Relaxed structures from a DFT study of a Si vacancy near the interface of nitrided SiO2 on Si(110)

They can include metastable forms and reference structures, such as a clean host or a free molecule. Learned potentials proposed many of the starting structures, and made any amorphous part.

A periodic cell (H4N8O68Si154, charge -2), relaxed in r2SCAN:
234
Lattice="10.8886 0 0 0 11.5491 0 -0.726 -0.4287 31.4864" pbc="T T T"
Si 1.325 7.773 0.563
Si 2.543 5.647 0.705
Si 7.745 1.771 0.886
Si 6.678 7.494 0.947
Si 2.814 9.532 0.902
Si 6.538 11.334 0.946
Si 7.972 5.514 0.96
Si 1.257 11.352 1.002
Si 2.37 1.889 1.1
Si 1.088 3.856 1.104
Si 7.966 9.454 1.051
Si 6.503 3.705 1.173
Si 10.783 7.617 2.628
Si 9.324 1.776 2.721
Si 3.828 5.713 2.752
Si 9.354 5.715 2.837
Si 10.611 3.75 2.944
Si 5.302 7.541 2.871
Si 3.955 9.479 2.921
Si 9.361 9.496 2.922
Si 5.232 11.421 2.9
Si 10.737 11.417 2.898
Si 3.802 1.771 2.975
Si 5.111 3.741 2.996
Si 7.978 1.804 4.701
Si 2.486 5.676 4.702
Si 1.141 7.593 4.678
Si 1.145 3.727 4.811
Si 6.62 3.741 4.798
Si 7.985 5.683 4.773
Si 6.611 7.574 4.816
Si 2.505 9.504 4.786
Si 7.998 9.479 4.841
Si 6.638 11.424 4.792
Si 2.498 1.798 4.898
Si 1.134 11.441 4.859
Si 3.856 5.642 6.637
Si 9.25 1.852 6.713
Si 10.675 3.732 6.723
Si 5.267 3.759 6.716
Si 9.339 5.663 6.702
Si -0.139 7.549 6.693
Si 5.232 7.567 6.717
Si 3.884 9.501 6.704
Si 5.249 11.433 6.716
Si 3.9 1.822 6.777
Si 9.353 9.482 6.772
Si 10.636 11.449 6.766
Si 7.814 1.95 8.648
Si 1.189 3.715 8.602
Si 7.949 5.682 8.606
Si 1.299 7.445 8.625
Si 6.603 7.609 8.647
Si 2.527 9.458 8.634
Si 1.166 11.406 8.641
Si 6.59 -0.069 8.664
Si 2.523 1.777 8.695
Si 2.752 5.478 8.72
Si 7.952 9.533 8.658
Si 6.372 3.935 8.777
Si -0.231 -0.101 10.536
Si 9.281 1.847 10.499
Si -0.189 3.734 10.511
Si 4.576 4.72 10.507
Si 9.326 5.659 10.533
Si 5.21 7.323 10.518
Si -0.149 7.547 10.503
Si 3.942 9.417 10.519
Si 5.168 -0.051 10.554
Si 3.923 2.052 10.568
Si 9.356 9.493 10.554
Si 6.369 3.921 12.241
Si 2.752 5.471 12.244
Si 7.808 1.944 12.339
Si 1.167 -0.149 12.435
Si 6.589 -0.065 12.445
Si 2.526 1.762 12.447
Si 1.185 3.705 12.426
Si 1.302 7.447 12.364
Si 6.61 7.626 12.386
Si 2.538 9.46 12.408
Si 7.935 5.684 12.454
Si 7.961 9.543 12.462
Si -0.249 -0.095 14.31
Si 9.218 1.82 14.264
Si -0.276 3.716 14.262
Si 5.241 3.724 14.292
Si 3.912 5.646 14.285
Si -0.14 7.552 14.295
Si 5.261 7.595 14.316
Si 3.915 9.533 14.33
Si 5.289 -0.115 14.436
Si 3.884 1.79 14.398
Si 9.324 5.668 14.359
Si 9.363 9.497 14.36
Si 1.109 3.733 16.12
Si 2.488 5.63 16.124
Si 6.594 3.69 16.178
Si 1.27 7.617 16.184
Si 6.68 7.63 16.206
Si 2.532 9.584 16.222
Si 1.055 -0.112 16.284
Si 2.424 1.814 16.278
Si 7.954 1.79 16.26
Si 7.92 5.644 16.273
Si 6.627 -0.174 16.437
Si 8.095 9.5 16.378
Si 3.918 5.642 17.936
Si -0.161 3.779 18.049
Si 5.208 7.573 17.98
Si 5.23 3.723 18.058
Si 9.427 5.708 18.054
Si 0.002 7.507 18.115
Si 3.748 1.786 18.208
Si 9.323 1.877 18.162
Si 3.781 9.397 18.209
Si -0.26 -0.062 18.282
Si 5.096 -0.097 18.317
Si 9.482 9.383 18.35
O 0.939 3.98 19.29
O 6.321 4.022 19.307
H 8.455 1.949 19.375
O 3.203 5.828 19.42
O 2.758 8.921 19.446
O 5.903 7.486 19.477
O 0.715 0.233 19.588
O 9.059 5.937 19.684
N 0.654 7.094 19.746
O 8.622 9.039 19.737
O 5.627 0.402 19.868
N 3.157 1.423 19.886
Si 1.85 8.076 20.51
Si 1.655 1.05 20.606
Si 10.281 6.343 20.707
Si 4.611 1.29 20.817
Si 1.04 3.914 20.906
Si 5.989 4.046 20.894
Si 3.438 5.684 21.013
Si 5.902 7.144 21.044
O 4.958 2.841 21.13
O 0.888 2.341 21.266
N 5.18 5.553 21.329
Si 8.541 8.46 21.25
O 2.5 4.427 21.441
O 1.097 9.235 21.38
O 7.417 7.325 21.506
N -0.231 4.886 21.584
O 7.329 3.58 21.705
N 2.819 7.168 21.68
O 9.83 7.569 21.685
O 1.989 0.117 21.877
O 5.147 8.299 21.909
O 8.296 9.761 22.166
O 4.654 0.654 22.304
O 8.235 0.912 22.315
Si 1.702 10.223 22.496
Si 7.798 2.434 22.776
Si 3.792 8.126 22.772
O 3.07 9.547 23.045
Si 10 4.513 23.141
Si 8.038 11.027 23.109
O 9.172 3.105 23.353
O 8.972 5.664 23.632
Si 5.503 0.756 23.675
O 6.474 2.104 23.723
O 0.663 10.418 23.69
O 6.53 11.043 23.718
O 0.459 4.481 24.058
O 4.202 7.567 24.248
O 9.049 10.868 24.355
O 6.729 6.843 24.507
O 4.416 0.667 24.887
Si 8.144 6.161 24.935
Si -0.347 10.62 24.902
Si 5.311 6.979 25.277
Si 0.906 5.183 25.435
O 0.774 6.819 25.409
O 0.042 0.399 25.75
O 4.803 5.521 25.701
O 9.028 7.299 25.667
O 2.375 4.632 25.842
H 7.865 5.033 25.832
O -0.225 9.304 25.848
Si -0.388 7.721 26.156
Si 4.135 -0.076 26.301
O 4.973 10.113 26.302
O -0.255 4.749 26.482
Si 3.812 4.682 26.629
O 5.542 7.734 26.708
O 2.609 11.05 26.709
O 4.63 3.291 26.841
Si -0.443 0.789 27.243
O 8.962 0.14 27.39
Si 5.614 9.172 27.438
O 4.716 0.816 27.506
O -0.463 2.371 27.488
O 7.139 9.665 27.663
O -0.3 7.458 27.75
Si -0.201 3.919 27.853
Si 4.838 2.296 28.11
O 3.558 5.321 28.099
Si 1.894 10.722 28.148
O 0.613 0.14 28.293
O 1.476 9.18 28.396
Si 8.197 10.654 28.373
O 1.26 4.144 28.483
O 9.594 4.526 28.874
O 4.792 9.206 28.86
O 6.201 2.283 28.978
Si 0.674 7.874 28.974
O 9.342 9.729 29.033
O 3.631 2.7 29.087
Si 2.303 5.205 29.135
O 1.737 6.7 29.232
O 2.96 11.039 29.338
O 7.429 -0.008 29.479
O 8.597 2.378 29.796
Si 7.247 1.523 30
Si 3.989 9.989 30.06
Si 9.13 3.83 30.263
H 2.73 0.974 30.543
N -0.116 8.022 30.506
Si 3.437 3.105 30.645
Si 9.67 9.345 30.569
N 2.638 4.645 30.714
O 8.072 4.786 31.02
O 3.102 9.044 31.04
O 4.974 10.863 30.986
N 2.645 1.73 31.215
O -0.485 3.511 31.176
H 5.09 7.104 31.214
O 8.272 8.95 31.248
O -0.556 10.665 31.249
O 4.892 3.37 31.274

A periodic cell (H4N8O68Si154, charge -2), relaxed in r2SCAN:
234
Lattice="10.8886 0 0 0 11.5491 0 -0.726 -0.4287 31.4864" pbc="T T T"
Si 1.322 7.776 0.559
Si 2.539 5.649 0.702
Si 7.744 1.774 0.883
Si 6.677 7.494 0.934
Si 2.814 9.535 0.9
Si 6.535 11.338 0.943
Si 7.966 5.513 0.955
Si 7.963 9.456 1.046
Si 1.254 11.353 1
Si 2.36 1.891 1.095
Si 1.083 3.859 1.104
Si 6.496 3.704 1.174
Si 10.778 7.618 2.62
Si 9.32 1.78 2.719
Si 3.826 5.714 2.748
Si 9.35 5.714 2.832
Si 10.607 3.75 2.946
Si 5.306 7.538 2.859
Si 3.965 9.476 2.913
Si 9.357 9.499 2.919
Si 5.226 11.432 2.893
Si 10.733 11.416 2.897
Si 3.785 1.768 2.973
Si 5.1 3.736 2.996
Si 7.991 1.823 4.71
Si 2.483 5.666 4.696
Si 1.133 7.59 4.668
Si 1.149 3.724 4.809
Si 6.606 3.749 4.8
Si 7.98 5.681 4.768
Si 6.617 7.582 4.801
Si 2.517 9.486 4.775
Si 7.971 9.502 4.823
Si 6.63 11.448 4.786
Si 2.481 1.781 4.9
Si 1.133 11.401 4.858
Si 3.855 5.672 6.631
Si 10.664 7.591 6.634
Si 9.355 1.832 6.674
Si 5.254 3.753 6.728
Si 9.337 5.655 6.695
Si 5.238 7.563 6.692
Si 3.876 9.495 6.708
Si 5.247 11.421 6.714
Si 3.901 1.815 6.765
Si -0.141 3.77 6.762
Si 9.245 9.464 6.792
Si 10.631 11.401 6.757
Si 1.17 7.604 8.546
Si 1.161 -0.073 8.64
Si 7.959 1.769 8.591
Si 6.618 3.703 8.648
Si 7.952 5.639 8.604
Si 2.498 9.544 8.627
Si 2.538 1.863 8.687
Si 1.309 3.881 8.661
Si 2.741 5.852 8.702
Si 7.807 9.354 8.71
Si 6.59 11.375 8.66
Si 6.366 7.379 8.752
Si -0.231 -0.134 10.537
Si 9.365 1.828 10.496
Si -0.145 3.774 10.508
Si 5.23 3.985 10.516
Si 9.329 5.666 10.533
Si 4.556 6.665 10.492
Si -0.19 7.59 10.502
Si 3.877 9.262 10.515
Si 3.962 1.889 10.565
Si 9.279 9.473 10.557
Si 5.169 11.343 10.555
Si 2.75 5.878 12.262
Si 6.381 7.42 12.281
Si 6.596 -0.165 12.447
Si 1.168 -0.068 12.438
Si 7.959 1.767 12.392
Si 6.627 3.7 12.376
Si 1.315 3.885 12.355
Si 1.172 7.621 12.445
Si 7.833 9.371 12.427
Si 2.515 9.556 12.412
Si 2.546 1.86 12.452
Si 7.94 5.657 12.456
Si -0.194 3.767 14.213
Si -0.239 -0.127 14.327
Si 9.332 1.813 14.299
Si 5.236 3.732 14.275
Si 3.922 5.688 14.291
Si 5.28 7.603 14.345
Si 3.917 9.536 14.325
Si 5.294 -0.117 14.435
Si 3.893 1.795 14.407
Si 9.327 5.671 14.362
Si -0.217 7.605 14.358
Si 9.274 9.497 14.352
Si 1.117 3.738 16.121
Si 2.494 5.627 16.129
Si 7.974 1.823 16.246
Si 6.587 3.71 16.174
Si 1.273 7.619 16.189
Si 6.696 7.648 16.224
Si 2.552 9.575 16.231
Si 1.066 -0.141 16.294
Si 2.416 1.808 16.275
Si 7.925 5.653 16.277
Si 6.631 -0.14 16.438
Si 8.082 9.532 16.398
Si 3.922 5.656 17.941
Si 5.224 7.577 17.992
Si 5.223 3.729 18.056
Si -0.159 3.785 18.051
Si 9.433 5.715 18.058
Si 0.008 7.515 18.12
Si 3.739 1.79 18.209
Si 9.325 1.886 18.164
Si 3.798 9.4 18.215
Si -0.257 -0.057 18.288
Si 5.1 -0.08 18.317
Si 9.485 9.392 18.356
O 0.945 3.983 19.289
O 6.313 4.023 19.307
H 8.457 1.954 19.377
O 3.209 5.837 19.426
O 5.912 7.486 19.492
O 2.771 8.928 19.451
O 0.71 0.245 19.596
O 9.063 5.949 19.687
N 0.66 7.103 19.749
O 8.625 9.041 19.741
O 5.628 0.418 19.868
N 3.153 1.431 19.89
Si 1.857 8.084 20.512
Si 1.653 1.059 20.613
Si 10.286 6.352 20.71
Si 4.608 1.299 20.819
Si 1.043 3.922 20.907
Si 5.986 4.05 20.896
Si 3.441 5.691 21.019
O 4.952 2.85 21.137
Si 5.908 7.146 21.059
O 0.888 2.351 21.273
N 5.183 5.556 21.337
Si 8.544 8.464 21.256
O 2.502 4.436 21.444
O 1.103 9.244 21.379
O 7.423 7.328 21.519
N -0.229 4.894 21.583
O 7.329 3.582 21.701
N 2.822 7.175 21.685
O 9.836 7.577 21.69
O 1.988 0.127 21.885
O 5.152 8.303 21.922
O 8.298 9.767 22.168
O 4.654 0.658 22.304
O 8.236 0.916 22.315
Si 1.704 10.23 22.499
Si 7.798 2.438 22.774
Si 3.794 8.133 22.779
O 3.073 9.555 23.048
Si 10 4.518 23.139
Si 8.038 11.032 23.11
O 9.171 3.11 23.351
O 8.971 5.668 23.631
Si 5.503 0.761 23.675
O 6.474 2.109 23.722
O 0.662 10.419 23.691
O 6.53 11.048 23.718
O 0.459 4.485 24.057
O 4.198 7.571 24.255
O 9.048 10.874 24.357
O 6.727 6.846 24.507
O 4.416 0.672 24.887
Si 8.143 6.165 24.933
Si -0.347 10.623 24.902
Si 5.31 6.981 25.28
Si 0.905 5.188 25.433
O 0.773 6.824 25.407
O 0.042 0.403 25.749
O 4.804 5.522 25.702
O 9.026 7.303 25.665
O 2.374 4.637 25.841
H 7.864 5.037 25.83
O -0.228 9.308 25.849
Si -0.39 7.725 26.155
Si 4.134 -0.074 26.3
O 4.969 10.114 26.3
O -0.256 4.753 26.48
Si 3.811 4.684 26.628
O 5.542 7.735 26.71
O 2.607 11.055 26.707
O 4.626 3.292 26.839
Si -0.445 0.793 27.242
O 8.96 0.145 27.387
Si 5.612 9.175 27.436
O 4.717 0.817 27.505
O -0.464 2.375 27.485
O -0.301 7.46 27.748
O 7.137 9.668 27.659
Si -0.202 3.923 27.851
Si 4.836 2.298 28.109
O 3.558 5.322 28.098
Si 1.891 10.726 28.145
O 0.611 0.143 28.292
O 1.475 9.183 28.392
Si 8.195 10.658 28.369
O 1.259 4.147 28.48
O 9.592 4.529 28.873
O 4.79 9.21 28.858
O 6.199 2.287 28.977
Si 0.674 7.878 28.971
O 9.341 9.733 29.029
O 3.629 2.7 29.085
Si 2.301 5.207 29.133
O 1.736 6.703 29.229
O 2.958 11.042 29.336
O 7.425 -0.006 29.475
O 8.598 2.377 29.79
Si 7.246 1.525 29.997
Si 3.986 9.993 30.057
Si 9.126 3.83 30.259
H 2.727 0.975 30.543
N -0.117 8.026 30.502
Si 3.433 3.106 30.643
Si 9.668 9.348 30.565
N 2.634 4.646 30.711
O 8.061 4.781 31.013
O 3.099 9.047 31.035
O 4.971 10.867 30.983
N 2.639 1.731 31.213
O -0.494 3.515 31.179
H 5.092 7.105 31.199
O 8.27 8.954 31.244
O -0.558 10.668 31.245
O 4.886 3.369 31.276

A periodic cell (H4N8O68Si154, charge -1, net moment 1 μB), relaxed in r2SCAN:
234
Lattice="10.8886 0 0 0 11.5491 0 -0.726 -0.4287 31.4864" pbc="T T T"
Si 1.346 7.74 0.559
Si 2.559 5.614 0.704
Si 7.766 1.734 0.871
Si 2.841 9.493 0.895
Si 6.561 11.296 0.946
Si 7.995 5.476 0.966
Si 6.699 7.451 0.956
Si 1.286 11.314 0.993
Si 2.401 1.851 1.091
Si 1.114 3.816 1.102
Si 7.984 9.413 1.06
Si 6.524 3.667 1.159
Si 10.814 7.568 2.638
Si 9.353 1.727 2.698
Si 3.848 5.667 2.765
Si 9.382 5.671 2.842
Si 10.634 3.704 2.942
Si 5.329 7.489 2.884
Si 3.984 9.425 2.917
Si 9.387 9.442 2.929
Si 5.26 11.369 2.904
Si 10.761 11.364 2.887
Si 3.827 1.719 2.97
Si 5.13 3.692 2.975
Si 8.017 1.746 4.676
Si 2.518 5.615 4.731
Si 1.169 7.53 4.699
Si 1.167 3.679 4.809
Si 6.662 3.685 4.751
Si 8.017 5.635 4.777
Si 6.633 7.518 4.833
Si 2.535 9.44 4.779
Si 1.163 11.366 4.843
Si 6.675 11.366 4.792
Si 2.506 1.739 4.881
Si 8.033 9.411 4.853
Si 5.298 3.677 6.646
Si 3.917 1.755 6.744
Si 9.335 1.773 6.659
Si 10.713 3.695 6.729
Si 3.903 5.572 6.677
Si 9.351 5.617 6.725
Si -0.085 7.474 6.737
Si 5.247 7.513 6.735
Si 3.897 9.445 6.707
Si 5.27 11.37 6.701
Si 10.661 11.356 6.737
Si 9.368 9.393 6.8
Si 2.506 1.704 8.635
Si 7.946 1.796 8.583
Si 1.221 3.673 8.625
Si 6.566 3.731 8.601
Si 7.941 5.652 8.627
Si 2.543 9.429 8.641
Si 1.15 11.341 8.63
Si 6.616 11.399 8.638
Si 1.364 7.385 8.703
Si 6.506 7.527 8.731
Si 7.931 9.431 8.676
Si 2.856 5.375 8.812
Si 4.903 3.958 10.262
Si -0.222 -0.117 10.539
Si 3.868 1.847 10.531
Si 9.319 1.83 10.497
Si -0.176 3.738 10.515
Si 9.33 5.659 10.534
Si -0.158 7.562 10.525
Si 5.232 -0.095 10.552
Si 5.04 7.445 10.631
Si 3.901 9.508 10.556
Si 9.339 9.49 10.561
Si 6.397 3.887 12.236
Si 2.673 5.798 12.236
Si 7.84 1.929 12.332
Si 1.238 3.865 12.39
Si 7.892 5.724 12.417
Si 6.555 7.666 12.406
Si 2.501 9.572 12.447
Si 1.145 -0.052 12.453
Si 6.596 -0.057 12.471
Si 2.51 1.867 12.463
Si 1.182 7.611 12.459
Si 7.957 9.553 12.48
Si -0.261 3.8 14.228
Si -0.27 -0.026 14.326
Si 9.227 1.898 14.269
Si 5.185 3.794 14.252
Si 3.882 5.741 14.252
Si 9.274 5.714 14.347
Si 5.275 -0.061 14.448
Si 3.866 1.842 14.406
Si -0.233 7.642 14.357
Si 5.249 7.663 14.355
Si 3.894 9.596 14.352
Si 9.316 9.58 14.404
Si 1.089 3.798 16.113
Si 6.552 3.76 16.149
Si 2.472 5.689 16.112
Si 7.929 1.869 16.246
Si 1.241 7.666 16.196
Si 6.671 7.693 16.228
Si 2.498 9.639 16.233
Si 1.032 -0.052 16.296
Si 2.397 1.876 16.28
Si 7.895 5.697 16.276
Si 6.603 -0.098 16.449
Si 8.06 9.579 16.409
Si 3.897 5.696 17.932
Si -0.179 3.829 18.047
Si 5.195 3.77 18.047
Si 5.19 7.624 17.988
Si 9.409 5.754 18.059
Si -0.018 7.555 18.128
Si 3.715 1.836 18.216
Si 9.294 1.938 18.156
Si 3.756 9.444 18.212
Si -0.291 -0.006 18.292
Si 5.065 -0.042 18.319
Si 9.462 9.435 18.366
O 0.923 4.011 19.284
O 6.297 4.056 19.285
H 8.418 2.02 19.361
O 3.18 5.872 19.412
O 2.74 8.958 19.443
O 5.88 7.54 19.482
O 0.684 0.287 19.591
O 9.041 5.976 19.685
N 0.636 7.132 19.747
O 8.606 9.081 19.746
O 5.602 0.447 19.862
N 3.13 1.461 19.889
Si 1.836 8.111 20.513
Si 1.63 1.089 20.617
Si 10.265 6.379 20.713
Si 4.587 1.33 20.821
Si 1.026 3.952 20.904
Si 5.975 4.079 20.88
Si 3.425 5.72 21.006
Si 5.888 7.18 21.049
O 4.935 2.882 21.114
O 0.869 2.382 21.273
N 5.168 5.586 21.312
Si 8.526 8.495 21.26
O 2.489 4.462 21.429
O 1.084 9.271 21.375
O 7.406 7.355 21.5
N -0.243 4.922 21.581
O 7.313 3.601 21.683
N 2.808 7.202 21.675
O 9.818 7.606 21.689
O 1.964 0.149 21.882
O 5.136 8.331 21.919
O 8.284 9.792 22.176
O 4.634 0.69 22.303
O 8.225 0.94 22.317
Si 1.686 10.252 22.501
Si 7.781 2.462 22.768
Si 3.779 8.155 22.778
O 3.057 9.576 23.045
Si 9.99 4.538 23.139
Si 8.028 11.059 23.118
O 9.151 3.138 23.343
O 8.969 5.696 23.628
Si 5.487 0.783 23.674
O 6.454 2.135 23.713
O 0.643 10.425 23.691
O 6.517 11.074 23.715
O 0.45 4.489 24.053
O 4.186 7.58 24.247
O 9.037 10.896 24.366
O 6.719 6.856 24.497
O 4.403 0.675 24.887
Si 8.13 6.169 24.933
Si -0.36 10.623 24.909
Si 5.3 6.982 25.267
Si 0.902 5.18 25.434
O 0.761 6.816 25.409
O 4.797 5.518 25.681
O 9.012 7.29 25.691
O 0.053 0.39 25.761
O 2.373 4.631 25.84
H 7.843 5.026 25.807
O -0.246 9.299 25.847
Si -0.399 7.716 26.161
Si 4.14 -0.084 26.297
O 4.996 10.116 26.292
O -0.249 4.734 26.487
Si 3.815 4.677 26.617
O 5.53 7.725 26.701
O 2.621 11.025 26.716
O 4.638 3.288 26.83
Si -0.429 0.774 27.256
O 8.977 0.121 27.401
Si 5.624 9.164 27.426
O 4.717 0.809 27.503
O -0.451 2.355 27.503
O 7.154 9.639 27.655
O -0.291 7.448 27.754
Si -0.184 3.904 27.856
Si 4.848 2.291 28.096
O 3.571 5.311 28.093
Si 1.906 10.704 28.155
O 0.628 0.123 28.305
O 1.489 9.162 28.408
Si 8.208 10.628 28.37
O 1.279 4.124 28.485
O 9.62 4.509 28.89
O 4.805 9.196 28.852
O 6.213 2.269 28.966
Si 0.688 7.853 28.974
O 9.347 9.703 29.041
O 3.645 2.691 29.079
Si 2.321 5.186 29.132
O 1.747 6.678 29.241
O 2.971 11.019 29.351
O 7.429 -0.035 29.472
O 8.608 2.353 29.792
Si 7.255 1.5 29.981
Si 4.005 9.965 30.056
Si 9.152 3.797 30.265
H 2.765 0.952 30.538
N -0.101 7.994 30.512
Si 3.461 3.086 30.638
Si 9.685 9.316 30.572
N 2.658 4.623 30.717
O 8.103 4.755 31.035
O 3.127 9.009 31.038
O 4.99 10.827 30.995
N 2.679 1.705 31.215
O -0.469 3.457 31.183
H 5.095 7.059 31.236
O 4.92 3.35 31.26
O 8.294 8.916 31.265
O -0.535 10.635 31.25

A periodic cell (H4N8O68Si154, charge -1, net moment 1 μB), relaxed in r2SCAN:
234
Lattice="10.8886 0 0 0 11.5491 0 -0.726 -0.4287 31.4864" pbc="T T T"
Si 1.36 7.766 0.563
Si 2.575 5.64 0.694
Si 7.779 1.762 0.873
Si 6.723 7.48 0.94
Si 2.855 9.521 0.901
Si 6.574 11.323 0.944
Si 8.014 5.501 0.97
Si 1.302 11.345 0.995
Si 2.422 1.879 1.101
Si 1.133 3.842 1.117
Si 8.001 9.445 1.059
Si 6.541 3.695 1.168
Si 10.824 7.602 2.646
Si 9.362 1.772 2.708
Si 3.875 5.698 2.738
Si 9.394 5.702 2.851
Si 5.353 7.522 2.865
Si 4.009 9.461 2.916
Si 9.404 9.482 2.926
Si 5.288 11.405 2.912
Si 10.772 11.407 2.885
Si 3.853 1.754 2.979
Si 5.154 3.728 2.991
Si 10.653 3.74 2.962
Si 8.044 1.809 4.705
Si 2.532 5.653 4.69
Si 1.185 7.567 4.705
Si 1.183 3.721 4.836
Si 6.66 3.738 4.792
Si 8.046 5.671 4.802
Si 6.665 7.561 4.808
Si 2.546 9.479 4.767
Si 1.181 11.41 4.835
Si 6.71 11.415 4.804
Si 2.523 1.783 4.883
Si 8.067 9.453 4.857
Si 3.926 5.652 6.586
Si 9.397 1.849 6.675
Si 5.267 3.731 6.692
Si 9.412 5.639 6.74
Si 5.248 7.58 6.685
Si 3.896 9.509 6.697
Si 5.276 11.423 6.693
Si 10.68 11.411 6.728
Si 3.91 1.799 6.764
Si -0.055 3.759 6.833
Si -0.015 7.493 6.784
Si 9.425 9.422 6.795
Si 1.153 -0.113 8.623
Si 6.622 -0.117 8.622
Si 7.957 1.824 8.567
Si 6.58 3.756 8.618
Si 7.968 5.668 8.613
Si 6.572 7.573 8.623
Si 2.517 9.528 8.615
Si 7.96 9.483 8.641
Si 2.496 1.803 8.654
Si 1.419 3.881 8.729
Si 1.472 7.44 8.767
Si 3.332 5.746 10.033
Si 5.014 3.884 10.379
Si 5.046 7.508 10.422
Si -0.231 -0.113 10.526
Si 3.873 1.826 10.545
Si 9.311 1.824 10.488
Si -0.177 3.719 10.463
Si 9.346 5.654 10.524
Si -0.17 7.583 10.495
Si 9.324 9.498 10.547
Si 3.882 9.551 10.514
Si 5.244 -0.089 10.553
Si 6.468 3.797 12.295
Si 2.435 5.68 12.271
Si 6.492 7.574 12.33
Si 1.128 -0.101 12.443
Si 7.87 1.859 12.353
Si 1.105 3.735 12.416
Si 7.897 5.681 12.401
Si 2.491 9.527 12.425
Si 7.903 9.487 12.439
Si 6.587 -0.099 12.476
Si 2.493 1.816 12.468
Si 1.103 7.608 12.462
Si 3.855 5.676 14.182
Si -0.291 -0.096 14.321
Si 9.208 1.818 14.299
Si -0.326 3.737 14.269
Si 5.173 3.736 14.251
Si 5.209 7.611 14.294
Si 3.87 9.552 14.334
Si 5.253 -0.108 14.444
Si 3.843 1.794 14.41
Si 9.244 5.679 14.351
Si -0.272 7.608 14.375
Si 9.258 9.524 14.385
Si 1.065 3.753 16.117
Si 2.455 5.64 16.069
Si 6.527 3.717 16.152
Si 1.222 7.62 16.193
Si 6.628 7.642 16.185
Si 2.487 9.587 16.224
Si 1.011 -0.113 16.289
Si 2.367 1.825 16.278
Si 7.892 1.813 16.258
Si 7.864 5.657 16.276
Si 8.02 9.529 16.399
Si 6.566 -0.149 16.454
Si 3.877 5.656 17.909
Si 5.172 3.728 18.044
Si -0.206 3.793 18.047
Si 5.167 7.583 17.966
Si 9.38 5.719 18.058
Si -0.04 7.514 18.124
Si 3.688 1.796 18.212
Si 9.271 1.896 18.156
Si 3.736 9.403 18.21
Si 5.035 -0.083 18.322
Si -0.312 -0.047 18.283
Si 9.436 9.393 18.355
O 0.892 3.982 19.283
O 6.279 4.018 19.275
H 8.41 1.97 19.372
O 3.153 5.839 19.387
O 5.894 7.486 19.443
O 2.709 8.924 19.432
O 0.663 0.255 19.581
O 9.018 5.941 19.685
N 0.61 7.1 19.744
O 8.587 9.049 19.74
O 5.575 0.412 19.861
N 3.108 1.436 19.886
Si 1.809 8.08 20.508
Si 1.607 1.06 20.609
Si 10.24 6.349 20.713
Si 4.565 1.303 20.819
Si 1.004 3.923 20.902
Si 5.958 4.051 20.87
Si 3.403 5.691 20.984
Si 5.873 7.152 21.017
O 4.919 2.855 21.107
O 0.846 2.352 21.268
N 5.148 5.561 21.288
Si 8.506 8.473 21.258
O 2.472 4.432 21.412
O 1.058 9.241 21.37
O 7.381 7.336 21.495
N -0.26 4.897 21.583
O 7.299 3.582 21.674
N 2.786 7.17 21.662
O 9.794 7.578 21.686
O 1.948 0.119 21.869
O 5.105 8.312 21.861
O 8.271 9.774 22.169
O 4.615 0.671 22.303
O 8.217 0.924 22.311
Si 1.666 10.224 22.492
Si 7.771 2.446 22.762
Si 3.767 8.132 22.752
O 3.039 9.548 23.026
Si 9.98 4.522 23.147
Si 8.018 11.043 23.113
O 9.138 3.123 23.343
O 8.963 5.681 23.636
Si 5.477 0.771 23.671
O 6.443 2.122 23.704
O 0.628 10.411 23.683
O 6.506 11.061 23.708
O 0.444 4.478 24.055
O 4.198 7.575 24.221
O 9.026 10.881 24.361
O 6.725 6.862 24.496
O 4.399 0.679 24.888
Si 8.129 6.168 24.94
Si -0.368 10.618 24.906
Si 5.302 6.989 25.259
Si 0.902 5.181 25.431
O 0.761 6.816 25.403
O 0.046 0.39 25.75
O 4.798 5.526 25.672
O 9.015 7.29 25.692
O 2.376 4.634 25.831
H 7.836 5.031 25.821
O -0.245 9.299 25.847
Si -0.396 7.716 26.162
Si 4.145 -0.072 26.303
O 5 10.128 26.294
O -0.248 4.742 26.489
Si 3.818 4.684 26.61
O 5.527 7.738 26.692
O 2.625 11.041 26.718
O 4.643 3.296 26.827
Si -0.429 0.78 27.246
O 8.976 0.131 27.394
Si 5.628 9.173 27.427
O 4.729 0.821 27.506
O -0.447 2.362 27.492
O 7.158 9.646 27.659
O -0.288 7.455 27.755
Si -0.176 3.908 27.856
Si 4.862 2.305 28.097
O 3.575 5.324 28.082
Si 1.909 10.716 28.155
O 0.628 0.133 28.297
O 1.494 9.173 28.402
Si 8.212 10.64 28.37
O 1.291 4.127 28.475
O 9.638 4.517 28.897
O 4.81 9.21 28.853
O 6.229 2.287 28.964
Si 0.694 7.865 28.973
O 9.358 9.722 29.039
O 3.664 2.709 29.084
Si 2.326 5.196 29.122
O 1.752 6.687 29.231
O 2.974 11.034 29.35
O 7.437 -0.019 29.472
O 8.625 2.365 29.795
Si 7.269 1.517 29.982
Si 4.013 9.984 30.057
Si 9.17 3.808 30.275
H 2.77 0.975 30.54
N -0.087 8.016 30.514
Si 3.474 3.107 30.641
Si 9.705 9.344 30.57
N 2.665 4.641 30.706
O 8.122 4.77 31.04
O 3.136 9.029 31.039
O 4.997 10.85 30.995
N 2.692 1.727 31.217
O -0.457 3.468 31.2
H 5.13 7.087 31.212
O -0.507 10.665 31.24
O 4.926 3.381 31.276
O 8.316 8.953 31.269
